When NbTaLiNaO6 in R3, No. 146 is calculated with LDA (remark: doubtful), the m_e* is 2.01 mₑ. When LuSc5Ta2O14 in C2 is calculated with WC (remark: doubtful), the m_e* is 2.07 mₑ. We ran PBEsol on SnSiGe2O8 in P-1 and found that its m_e* is 0.26 mₑ. When LaScYSbO6 in R3 is calculated with PBE (remark: doubtful), the m_e* is 2.10 mₑ.